DFT results

Calculations on Ca/Zr co-substituted wurtzite AlN with cation-site fractions of 8.33% Ca and 8.33% Zr (ε = -2% (biaxial), (0001) film, Al₄₀Ca₄Zr₄N₄₈ SQS supercell, collective wurtzite-to-wurtzite inversion via the layered-hexagonal geometry) with r2SCAN+rVV10 yield a saddle-point volume per cation site of 20.22 Å3, a c/a ratio at the saddle point of 1.505 and a computed electronic band gap (at the transition state) of 2.18 eV.
Calculations on Be on B's site next to a vacancy of B in h-BN in P63/mmc (at the measured lattice, charge -1, spin 1/2, about C1 symmetry) with DD-PBE0 on HSE06 geometries yield a spin population summed over all B atoms of 0.03 electrons, a spin population summed over all Be atoms of 0.00 electrons and a spin population summed over all N atoms of 0.97 electrons.
With r2SCAN+rVV10, we obtain for SiMe3(NMe2) adsorbed on fluorinated wurtzite ZnO(0001), with 5.6 bridging F per nm² (molecular adsorbate, areal density 0.92 nm⁻²) (remark: not checked against measurements; the slab has an unscreened polarization field; a bond of the surface opens) an adsorption energy, negative when adsorption is favourable of -1.54 eV.
With r2SCAN with half a core hole, we obtain for an O atom (neighbours In at 2.03 Å (which has 6 O), In at 2.09 Å (5 O), In at 2.16 Å (6 O)) in a-InGaO (In:Ga = 3:1) (quenched structure 7, no defects, broadening of 1 eV, energy axis shifted so the ZnO peak matches experiment) (remark: such values missed their lab check; a learned potential made the glass) an oxygen K-edge XAS onset (0.25 Mb cross-section threshold) of 531.12 eV, an O K-edge XAS centroid (528–548 eV) of 538.14 eV, an O K-edge XANES peak energy (peak 1 of 3) of 533.2 eV, a photon energy of O K-edge absorption peak 2 of 3 of 537.9 eV and an energy position of peak 3 of 3 in the O K-edge absorption spectrum of 542.2 eV.
Calculations on an O atom (bonded to 2 Ga and 1 Zn; 3.14 Å from the defect) at interstitial H (charge -1; as a hydroxyl; nearest metals Ga at 2.4 Å, Ga at 2.5 Å, Zn at 2.8 Å, Ga at 2.9 Å and Ga at 3.0 Å) in amorphous Ga-Zn oxide (Ga:Zn = 5:1) with r2SCAN (remark: such values missed their lab check; a learned potential made the glass; metals trap two of the electrons; includes a lasting rearrangement of the glass) yield a ¹⁷O quadrupole coupling constant (C_Q) of 5.44 MHz and a quadrupolar asymmetry parameter ηQ of 0.49.
Calculations on an extra Cl atom in amorphous Ti35Si22N43 (mean over cells, most stable site half filled in equilibrium with ideal Cl2 gas) with r2SCAN (remark: not checked against measurements; a site's energy may be too low, if the glass itself settled; a most stable site has a host atom moved to another place, and a lower one may have been missed; the glass itself settled at a site, which makes this unsure; a learned potential made the glass) yield a gas pressure at 25 °C as log₁₀(p/bar) of -47.0, a gas pressure at 100 °C as log₁₀(p/bar) of -35.7 and a gas pressure at 400 °C as log₁₀(p/bar) of -15.9.
With r2SCAN, we obtain for Si₂N₂O in No. 36 (sinoite-type, axes ordered c < b < a, [100] uniaxial tension, transverse and shear stresses relaxed) a true stress in tension at 1% strain of 2.96 GPa, a true stress in tension at 2.5% strain of 7.45 GPa, a true stress in tension at 5% strain of 15.0 GPa, a true stress in tension at 7.5% strain of 22.5 GPa, a true stress in tension at 10% strain of 29.9 GPa and a true stress in tension at 12.5% strain of 37.0 GPa.
Calculations on a Zn atom (bonded to 4 O; 3.67 Å from the defect) at an O vacancy holding one H (charge -1; as H on metal; the missing O was bonded to 1 Ga and 3 Zn; nearest metals Ga at 1.7 Å, Zn at 1.9 Å, Zn at 2.1 Å, Zn at 2.3 Å and Ga at 3.5 Å) in a-GaZnO (Ga:Zn = 1:2) with LAK on r2SCAN geometries (remark: such values missed their lab check; a learned potential made the glass; metals trap two of the electrons, and in HSE06 such forms are almost never as stable as charge +1) yield a C_Q (e²qQ/h) of ⁶⁷Zn of -6.8 MHz.